DFT results

## wurtzite AlN (space group P63mc), Y on Al's site next to a vacancy of N, charge 0, spin 1/2, about Cs symmetry, nucleus: N with 4 Al at 1.87 to 1.90 Å, 3.68 Å from the atom with the most spin, mean of 2 alike
DD-PBE0 on HSE06 geometries results
isotropic ¹⁴N hyperfine coupling a: 16.4 MHz
axial ¹⁴N hyperfine coupling b (A∥ = a + 2b): 1.89 MHz
net spin on the atom (in its Voronoi cell): 0.043 electrons

## α-GaN, nitrogen self-interstitial complexed with a scandium-for-gallium substitution (Nᵢ–Sc_Ga), charge 0, spin 1/2, about C1 symmetry, nucleus: N with 1 N at 1.34 Å, 1 Ga at 1.84 Å and 1 Sc at 2.01 Å, part of the defect and with the most spin
HSE06 results
isotropic ¹⁴N hyperfine coupling a: 24.4 MHz
axial ¹⁴N hyperfine coupling b (A∥ = a + 2b): 31.4 MHz
quadrupole coupling eQVzz/h of ¹⁴N: -4.18 MHz
field-gradient asymmetry η: 0.09
net spin on the atom (in its Voronoi cell): 0.608 electrons
net s spin on the atom (in its PAW sphere): 0.016 electrons

## h-BN, oxygen-for-nitrogen substitution complexed with a carbon-for-nitrogen substitution (ON–CN), at the measured lattice, charge +1, spin 1/2, about Cs symmetry, nucleus: N with 3 B at 1.43 to 1.46 Å, 2.53 Å from the atom with the most spin
DD-PBE0 on HSE06 geometries results
isotropic ¹⁴N hyperfine coupling a: 0.77 MHz
axial ¹⁴N hyperfine coupling b (A∥ = a + 2b): 1.42 MHz
quadrupole coupling eQVzz/h of ¹⁴N: -0.38 MHz
net spin on the atom (in its Voronoi cell): 0.027 electrons

## monoclinic ZrO₂ (space group P2₁/c), nitrogen-for-oxygen substitution complexed with a lanthanum-for-zirconium substitution (NO–LaZr), charge -1, spin 1/2, on the O site with 4 Zr at a mean 2.21 Å, about C1 symmetry, nucleus: N with 3 Zr at 2.19 to 2.28 Å and 1 La at 2.44 Å, part of the defect and with the most spin
HSE06 results
remark: this charge is never the stable one
isotropic ¹⁴N hyperfine coupling a: 18.6 MHz
axial ¹⁴N hyperfine coupling b (A∥ = a + 2b): 36.6 MHz
quadrupole coupling eQVzz/h of ¹⁴N: 5.75 MHz
field-gradient asymmetry η: 0.06
net spin on the atom (in its Voronoi cell): 0.820 electrons
net s spin on the atom (in its PAW sphere): 0.017 electrons